Simulation summary

strontium titanium zirconium oxide Sr₂TiZrO₆ in P4/mcc, no. 124 by DFT-PBEsol -> theoretical band gap Eg 2.65 eV
Se3Cl2 in P21/c, -1.2% uniaxial strain along [100] by r²SCAN+D3(BJ) (remark: doubtful) -> harmonic average of the effective mass of holes over crystal directions 2.285 mₑ